First-principles data

[DFT (PBEsol)] ScNiGa2 (space group Cmcm), (010) surface, 14.2 Å film: γ_surf = 1.53 J m⁻²